DFT-HSE06 gives a near-interface Si dangling bond (three N neighbours) with an extra Br, SiO2 on Si3N4 (z = 6.8 Å into amorphous Si3N4, with z = 0 at interface 1) (remark: one site in one model; the site was built around H, so may be tight; a lower structure may be missing; not checked against measurements) a DFT reaction energy of passivation against Br2 molecules, EF at mid-gap in amorphous Si3N4 (negative values exothermic) of -0.03 eV and a ΔE of the reaction defect + HBr → passivated defect + 1/2 H2 at EF = midgap of amorphous Si3N4 (ΔE < 0 exothermic) of 0.52 eV.

DFT-HSE06 gives a silicon dangling bond back-bonded to three N atoms with an Br atom added, near the interface of Si3N4 on the polar faces of GaN (1.0 Å deep in a-Si3N4 on N-face GaN (000-1), interface 2) (remark: one site in one model; the site was built around H, so may be tight; a lower structure may be missing; the defect moves or rebonds away from this site; not checked against measurements) a passivation energy referenced to molecular Br2 (negative = exothermic, EF at mid-gap of GaN) of -0.10 eV and a HBr-based passivation reaction energy with 1/2 H2 by-product (negative if exothermic), Fermi energy at mid-gap of GaN of 0.45 eV.